Simulation summary

With ωB97X-D3(BJ), we obtain for the reaction Ni(C3H5)(C5H5) + SiCl(CH3)3 → NiCl(C5H5) + Si(CH2CHCH2)(CH3)3 in the gas phase an activation entropy ΔS‡ at 298 K and 1 bar relative to the separated reactants, singlet path of -179.3 J/(mol K) and a zero-point part of the transition-state enthalpy, singlet route, relative to infinitely separated reactants of 4.0 kJ mol⁻¹. With ωB97X-D3(BJ), we obtain for the vapor-phase ligand metathesis of BBr3 with BCl3 giving BBr2Cl and BBrCl2 a molar entropy of the transition structure for elementary step 2 of 2 on the singlet PES relative to the separated reactants (298 K, 1 bar) of -159.0 J/(mol K) and a ZPE correction to the TS enthalpy relative to the isolated reactants (singlet surface, step 2 of 2) of -0.8 kJ mol⁻¹.